DFT results

Cu2Al3 (P-3m1) by PET-OMAD-S (machine-learned potential) → mean atomic volume 14.5 Å³ per atom